Computed values

At the DFT-PBE level, zirconium on the scandium site (Zr_Sc) (site 3 of 3) in N6 Sc5 Y1 (C2/m, No. 12) (1 out of 15) shows a cell length a of 10.75 Å, a cell length b of 3.240 Å, a lattice constant c of 9.174 Å, a doped-site bond distance d_avg, averaged over the 6 nearest neighbours of 2.251 Å and a per-atom volume change ΔV/V0 of 0.042 %.
According to DFT-PBEsol, fluorine on the oxygen site (F_O) (6-fold site) in Ba1 O6 Sr1 Ti2 (I4mm, No. 107) (1 out of 18) has a cell length a of 5.563 Å, a lattice constant c of 7.955 Å, an average distance from the dopant atom to the nearest neighboring atom of 2.154 Å and a per-atom volume change ΔV/V0 of 0.225 %.